DFT results

With PBEsol ΔSCF on r2SCAN+rVV10 geometries, we obtain for a C atom (in C5H4F3O2, which has no bond to the surface; bonded to 3 H and C) of reacted trifluoroacetylacetone (enol) (split into C5H4F3O2 (with no bond to the surface) and H (on N)) on (0001)-oriented β-Si3N4 with surface concentrations of 6.0 × 10¹⁴ NH2/cm² and 6.0 × 10¹⁴ NH/cm² (adsorbed at an areal density of 0.67/nm²) (remark: not checked against measurements; other products may be lower) a core-level C 1s binding-energy shift (relative to C bonded to 3 H and C in gaseous Htfac) of -2.60 eV. With PBEsol ΔSCF on r2SCAN+rVV10 geometries, we obtain for a C atom (in C5H2F6O2; bonded to 3 F and C; one of 2 alike) of reacted hexafluoroacetylacetone (enol) (inserted into a surface Si-Si bond) on (NH2 + H)/Si(100)-(2×1) (one pair per dimer, all NH2 on one side of the row) (adsorbed at an areal density of 0.85/nm²) (remark: not checked against measurements; other products may be lower; less sure, as electrons probably drifted into a level that the hole pulls down) a core-level C 1s binding-energy shift (relative to C bonded to 3 F and C in gaseous Hhfac, a mean over 2 such atoms) of -2.13 eV. Calculations on a C atom (in C6H10; bonded to 2 H and 2 C; one of 2 alike) of reacted 3-hexyne (turned into C7H13 (with CH3 from the slab, on Si)) on TMS-silylated amorphous SiO2 with 2.1 O-SiMe3 and 2.1 OH per nm² (adsorbed at an areal density of 0.69/nm²) with HSE06 ΔSCF on r2SCAN+rVV10 geometries (remark: not checked against measurements; one small patch, and a learned potential made the glass; the surface is metastable, as it has a lower form; other products may be lower) yield a core-level C 1s binding-energy shift (relative to C bonded to 2 H and 2 C in gaseous hexyne) of -1.69 eV. Calculations on a C atom (bonded to 3 Si at 1.79 to 1.80 Å; 2.1 Å from the defect's centre; 3.6 Å into the 4H-SiC from the interface) at a Si vacancy (charge -2; spin moment 2 μB; 5.3 Å into the 4H-SiC from the interface) in a stack of SiO2 on a 4H-SiC(11-20) substrate with r2SCAN ΔSCF on HSE06 geometries (remark: atoms' shifts narrowly missed their lab check; one small model of the interface; the mean of any spin-split line) yield a core-level C 1s binding-energy shift (relative to the same atom without the defect) of -2.65 eV.